HSE06 predicts that BiO2 in C2/c has a net spin moment of 0.00 μB/atom.
r²SCAN+rVV10 gives In₄Se₃S₃ in I4₁md, #109 a calculated bandgap of 1.20 eV.
r²SCAN+rVV10, against HSE06's band edges predicts that H in an interstitial position (Hᵢ) in Be₅Sb₂Te₄ in Pnma, #62 has a trap depth of the deepest defect level, relative to the nearest band edge of 0.35 eV, a donor ionisation energy (E_C − E_D) of 0.61 eV and an acceptor ionization energy of 0.35 eV.
RPBE gives Ni₄O₃ in P2/m, #10 (remark: on (110)) an E_pzc from RPBE of -0.90 V and an EDL capacitance calculated with the RPBE functional of 13.8 μF/cm².
r²SCAN predicts that the (001) face of Cs₁₁KMg₂Ge₁₆ in P2₁, #4 has a specific surface energy of 0.22 J/m².
r²SCAN gives RaAgAuGeS₄ in P2₁2₁2, #18 a ΔH_f of -0.90 eV/atom.
r²SCAN gives NaLiCaMo₆Se₈ in P1, #1 a bulk elastic modulus of 40 GPa.
r²SCAN predicts that Eu3GaO in Imma has a calculated bandgap of 0.00 eV.
r²SCAN gives LuIr₄B₄ in P2/c, #13 a volume of 12.6 Å³/atom.
r²SCAN gives PaCN in C2/m, #12 a G of 85 GPa and a modulus of elasticity of 220 GPa.
HSE06+D3 predicts that BiInF₆ in R3̄, #148 has a volume of 16.7 Å³/atom.
r²SCAN gives SrCu₂Ga in R3̄m, #166 a ρ_calc of 5.70 g/cc, an energy above the lowest-energy combination of other phases of -19 meV/atom, a cohesive energy of 3.38 eV/atom and a N(E_F) of 0.45 per eV per atom.
r²SCAN predicts that orthorhombic CaSnO₃ has a net spin moment of 0.00 μB/atom.
r²SCAN+U gives Mg₃W₂O₁₀ in P1̄, #2 a G of 58 GPa and a modulus of elasticity of 151 GPa.
r²SCAN gives RbHf₆N₈ in P2/m, #10 a net spin moment of 0.00 μB/atom.
r²SCAN gives Ta₅GaSi₃ in Pnma, #62 an average vacancy-set energy of 0.97 eV.
r²SCAN predicts that Mg5Rh2Pd in Immm has a volume of 16.1 Å³/atom.
r²SCAN predicts that the (211) surface of Y5Ir3 in P4/ncc (remark: on (211), C next to Y, H to Ir and Y) has a r²SCAN barrier height E_b for dissociative chemisorption of gaseous CH₄ of 0.57 eV, an E_a(CH₄* dissociation, r2SCAN) of 0.82 eV, a r2SCAN TS energy for CH₄ dissociation relative to the gas-phase molecule and clean surface of 0.57 eV and a r2SCAN energy of CH₄ fragments coadsorbed on neighboring sites of -0.97 eV.
r²SCAN gives Nb3Cr3N in Fd-3m a bulk elastic modulus of 214 GPa.
r²SCAN predicts that MgZnF4 in Cmmm has a net spin moment of 0.00 μB/atom.
r²SCAN predicts that Ru₃SeS₅ in Pmn2₁, #31 has a net spin moment of 0.00 μB/atom.
r²SCAN gives double perovskite La₂MgGeO₆ a ρ_calc of 6.66 g/cc, an energy above the lowest-energy combination of other phases of -26 meV/atom and a cohesive energy of 6.15 eV/atom.
r²SCAN predicts that CuTi₆N₃S₆ in P3̄1m, #162 has a ΔH_f of -1.50 eV/atom.
BEEF-vdW, on RPBE's structures gives the (001) face of Sc₂Ga₂Al₅ in P4/mmm, #123 a Cl adsorption energy (BEEF-vdW) of -0.95 eV.